First-principles data

Formula, Space group, Functional, Result
BiScSr, I4/mmm, r²SCAN+rVV10, shortest Sc–Bi distance 3.16 angstrom; shortest Sr–Bi distance 3.41 angstrom
Ti5Sb, P-62m, r2SCAN meta-GGA, Ti–Ti nearest-neighbor distance 2.80 angstrom; shortest Ti–Sb distance 2.88 angstrom
PbTeO4, C2/c, r2SCAN meta-GGA, shortest Te–O distance 1.87 angstrom; shortest Pb–O distance 2.34 angstrom
Rh3Co3Ta2, Pmmm, r2SCAN meta-GGA, shortest Co–Rh distance 2.63 angstrom; shortest Ta–Co distance 2.63 angstrom
Ga2InCa8, C2/m, r2SCAN meta-GGA, shortest Ca–Ga distance 3.05 angstrom; shortest Ca–In distance 3.28 angstrom
K2HoScTe4, P2/m, r²SCAN+rVV10, shortest Sc–Te distance 2.97 angstrom; shortest Ho–Te distance 3.05 angstrom; shortest K–Te distance 3.43 angstrom
BiSnInAu2, C2/m, r²SCAN+rVV10, shortest Au–Sn distance 2.76 angstrom; shortest Au–In distance 2.80 angstrom; shortest Au–Bi distance 2.96 angstrom
La2SbN, P4/nmm, r²SCAN+rVV10, shortest La–N distance 2.26 angstrom; shortest La–Sb distance 3.39 angstrom